DFT results

| Compound | System | Method | Remark | Shortest adsorbate–surface Cl–Zr distance [angstrom] | Shortest adsorbate–surface Nb–O distance [angstrom] | Shortest donor-H-to-acceptor distance in O-H···Cl hydrogen bonds from the surface [angstrom] | Largest Δr(Nb–Cl) upon adsorption [angstrom] |
|---|---|---|---|---|---|---|---|
| NbCl5-adsorbed hydroxylated m-ZrO2 (-111) surface, 4.5 bridging OH groups/nm² | molecular adsorbate, areal density 0.75 nm⁻² | r2SCAN+rVV10 | a bond of the surface opens | 2.77 | 1.81 | 2.17 | 0.252 |